[Eliashberg theory (on r2SCAN's linear response, with PBEsol's spin-orbit correction)] In₂AuY (I4/mmm): electron–phonon coupling constant times mean square phonon energy (r2SCAN, including any spin–orbit correction) = 50 meV², ω_log (r2SCAN, with any SOC correction) = 8.3 meV
[r2SCAN meta-GGA] NiTi₂Zr (Cmcm): electron–phonon coupling constant times mean square phonon energy (r2SCAN, including any spin–orbit correction) = 134 meV², electron-phonon-coupling-weighted log-average phonon energy = 16.5 meV